* gaseous Ge(OMe)4: PBE0-D3(BJ) dipole moment 0.04 D, HOMO level -8.12 eV, computed HOMO–LUMO gap 7.87 eV, ZPVE 443.4 kJ/mol, standard-state entropy at 298 K 492 J/(mol K), harmonic wavenumber of the strongest infrared band 1105 1/cm
* gaseous Mo(C6H6)(CO)2: ωB97X-D3(BJ) dipole moment 3.94 D
* single gas-phase pair of neutral Hg and Tl atoms, sign convention: + for a positive Tl end, state: lowest found: scalar-relativistic r²SCAN dipole moment with the atoms 2.8 Å apart 0.11 D
* an isolated pair of neutral K and Xe atoms, lowest electronic state found, positive if the Xe end is positive: scalar-relativistic r²SCAN dipole moment with the atoms 1.2 Å apart 0.10 D, dipole moment with the atoms 1.3 Å apart 0.25 D, dipole moment with the atoms 1.4 Å apart -0.52 D, dipole moment with the atoms 1.5 Å apart -1.78 D, dipole moment with the atoms 1.6 Å apart -2.23 D, dipole moment with the atoms 1.8 Å apart -1.33 D
* gaseous Ti(NMe2)3(OtBu): PBE0-D3(BJ) dipole moment 0.46 D, HOMO level -5.86 eV, computed HOMO–LUMO gap 5.52 eV, ZPVE 971.8 kJ/mol, standard-state entropy at 298 K 664 J/(mol K), harmonic wavenumber of the strongest infrared band 2967 1/cm
* gaseous W(N(CH3)2)Cl4: ωB97X-D3(BJ) dipole moment 4.60 D
* gaseous SiCl3N(CH3)2: ωB97X-D3(BJ) dipole moment 2.63 D
* gaseous Zr(NCO)(OMe)3: PBE0-D3(BJ) dipole moment 4.67 D, HOMO level -7.92 eV, computed HOMO–LUMO gap 7.46 eV, ZPVE 360.9 kJ/mol, standard-state entropy at 298 K 528 J/(mol K), harmonic wavenumber of the strongest infrared band 2342 1/cm
* gaseous Al(NEt2)3, name: tris(diethylamido)aluminium: ωB97M-V without VV10//ωB97X-D3(BJ) dipole moment 0.26 D
* single gas-phase pair of neutral Zn and Pd atoms, sign convention: + for a positive Pd end, state: lowest found: scalar-relativistic r²SCAN dipole moment with the atoms 2.2 Å apart 0.32 D
* single gas-phase pair of neutral Ge and Pb atoms, sign convention: + for a positive Pb end, state: lowest found: scalar-relativistic r²SCAN dipole moment with the atoms 0.35 Å apart -2.39 D, dipole moment with the atoms 0.4 Å apart -3.69 D, dipole moment with the atoms 0.45 Å apart -1.97 D, dipole moment with the atoms 0.5 Å apart 2.13 D, dipole moment with the atoms 0.6 Å apart 1.25 D, dipole moment with the atoms 0.7 Å apart 0.50 D
* an isolated pair of neutral Cs and Tl atoms, lowest electronic state found, positive if the Tl end is positive: scalar-relativistic r²SCAN dipole moment with the atoms 2.6 Å apart -7.50 D, dipole moment with the atoms 2.8 Å apart -7.98 D, dipole moment with the atoms 3 Å apart -8.56 D
* single gas-phase pair of neutral F and Sn atoms, sign convention: + for a positive Sn end, state: lowest found: scalar-relativistic r²SCAN dipole moment with the atoms 1.1 Å apart -3.05 D, dipole moment with the atoms 1.2 Å apart -2.24 D, dipole moment with the atoms 1.3 Å apart -1.58 D, dipole moment with the atoms 1.4 Å apart -0.97 D, dipole moment with the atoms 1.5 Å apart -0.35 D, dipole moment with the atoms 1.6 Å apart 0.27 D
* gaseous Pt(CO)3(NMe3): PBE0-D3(BJ) dipole moment 4.21 D, HOMO level -6.53 eV, computed HOMO–LUMO gap 4.75 eV, ZPVE 383.1 kJ/mol, standard-state entropy at 298 K 504 J/(mol K), harmonic wavenumber of the strongest infrared band 2098 1/cm
* an isolated pair of neutral Ti and Xe atoms, lowest electronic state found, positive if the Xe end is positive: scalar-relativistic r²SCAN dipole moment with the atoms 0.6 Å apart -5.40 D, dipole moment with the atoms 0.7 Å apart -3.63 D, dipole moment with the atoms 0.8 Å apart -2.10 D, dipole moment with the atoms 0.9 Å apart -0.93 D, dipole moment with the atoms 1 Å apart 0.27 D, dipole moment with the atoms 1.1 Å apart 1.10 D
* gaseous SnMe3(GeH3), name: (germyl)trimethyltin: ωB97M-V without VV10//ωB97X-D3(BJ) dipole moment 1.11 D
* gaseous TaF4I: PBE0-D3(BJ) dipole moment 1.39 D, HOMO level -8.75 eV, computed HOMO–LUMO gap 5.82 eV, ZPVE 25.1 kJ/mol, standard-state entropy at 298 K 389 J/(mol K), harmonic wavenumber of the strongest infrared band 660 1/cm
* an isolated pair of neutral Zr and Pd atoms, lowest electronic state found, positive if the Pd end is positive: scalar-relativistic r²SCAN dipole moment with the atoms 2.2 Å apart -2.63 D
* single gas-phase pair of neutral Be and Te atoms, sign convention: + for a positive Te end, state: lowest found: scalar-relativistic r²SCAN dipole moment with the atoms 1.5 Å apart -2.83 D, dipole moment with the atoms 1.6 Å apart -3.21 D, dipole moment with the atoms 1.8 Å apart -3.77 D, dipole moment with the atoms 2 Å apart -4.16 D
* gaseous Sn(OH)2, name: dihydroxotin: ωB97M-V without VV10//ωB97X-D3(BJ) dipole moment 2.58 D
* gaseous GaAsC12H28, the monomer of Ga2(C8H18As)2(Et)4 (C8H18As has SMILES CC(C)(C)[As-]C(C)(C)C), from the crystal with space group P2/c, 2 formula units per primitive cell, hypothetical packing copied from the In analogue: rev-vdW-DF2 dipole moment 1.17 D, lowest vibrational frequency in the harmonic approximation 25 1/cm
* gaseous Ti(NMe2)4(NH2Me): PBE0-D3(BJ) dipole moment 3.25 D, HOMO level -5.15 eV, computed HOMO–LUMO gap 4.70 eV, ZPVE 1032.2 kJ/mol, standard-state entropy at 298 K 677 J/(mol K), harmonic wavenumber of the strongest infrared band 2951 1/cm
* gaseous RhH(C2H4)2: ωB97X-D3(BJ) dipole moment 1.10 D
* gaseous IrOBr4, name: tetrabromooxoiridium: ωB97M-V without VV10//ωB97X-D3(BJ) dipole moment 0.73 D
* gaseous [Zr(NCO)4]2: PBE0-D3(BJ) dipole moment 0.30 D, HOMO level -8.93 eV, computed HOMO–LUMO gap 5.77 eV, ZPVE 283.9 kJ/mol, standard-state entropy at 298 K 830 J/(mol K), harmonic wavenumber of the strongest infrared band 2333 1/cm
* gaseous Pb(OH)2, name: dihydroxolead: ωB97M-V without VV10//ωB97X-D3(BJ) dipole moment 3.61 D
* gaseous SiH3(tBu), name: (tert-butyl)silane: ωB97M-V without VV10//ωB97X-D3(BJ) dipole moment 0.81 D
* single gas-phase pair of neutral Ne and V atoms, sign convention: + for a positive V end, state: lowest found: scalar-relativistic r²SCAN dipole moment with the atoms 0.9 Å apart -1.86 D, dipole moment with the atoms 1 Å apart -2.26 D, dipole moment with the atoms 1.1 Å apart -2.27 D, dipole moment with the atoms 1.2 Å apart -2.08 D, dipole moment with the atoms 1.3 Å apart -3.12 D, dipole moment with the atoms 1.4 Å apart -2.79 D
* gaseous CoCl2(OMe2): PBE0-D3(BJ) dipole moment 5.77 D, HOMO level -7.70 eV, computed HOMO–LUMO gap 4.92 eV, ZPVE 221.3 kJ/mol, standard-state entropy at 298 K 426 J/(mol K), harmonic wavenumber of the strongest infrared band 452 1/cm
* gaseous Ge(SiH3)3, name: tris(silyl)germanium: ωB97M-V without VV10//ωB97X-D3(BJ) dipole moment 0.03 D
* an isolated pair of neutral V and Cs atoms, lowest electronic state found, positive if the Cs end is positive: scalar-relativistic r²SCAN dipole moment with the atoms 1.3 Å apart -0.48 D, dipole moment with the atoms 1.4 Å apart -0.23 D, dipole moment with the atoms 1.5 Å apart 0.10 D, dipole moment with the atoms 1.6 Å apart 0.52 D, dipole moment with the atoms 1.8 Å apart 1.97 D, dipole moment with the atoms 2 Å apart 5.44 D
* gaseous B(NH2)3: PBE0-D3(BJ) dipole moment 0.01 D, HOMO level -6.64 eV, computed HOMO–LUMO gap 6.36 eV, ZPVE 217.2 kJ/mol, standard-state entropy at 298 K 318 J/(mol K), harmonic wavenumber of the strongest infrared band 237 1/cm